First-principles data

With r²SCAN molecular dynamics, we obtain for one impact of a neutral 14.3 eV Xe atom on bare Pt(111) surface (impact at 45° to the surface normal on a slab at 0 K, incoming line at perpendicular distances of 1.30 and 0.93 Å from two uppermost Pt atoms, depth positive below the highest host atom and negative above) (remark: one trajectory, not a mean) a projectile depth at 1.3 fs of -4.37 Å, a projectile depth at 16.5 fs of -3.87 Å, a projectile depth at 30.6 fs of -3.41 Å, a projectile depth at 44.8 fs of -2.95 Å, a projectile depth at 59 fs of -2.49 Å and a projectile depth at 73.6 fs of -2.05 Å.
With r²SCAN molecular dynamics, we obtain for one impact of a neutral 50 eV Ar atom on Si(100)-(2×1), with one Cl on each dimer atom (incident at 75° from the normal, on a line that passes 1.52 Å from Cl 1.9 Å above the top and 0.90 Å from Cl 1.9 Å above the top, slab at 0 K, depths below the host's highest atom, negative above it) (remark: one trajectory, not a mean) a projectile depth at 119.5 fs of -5.58 Å.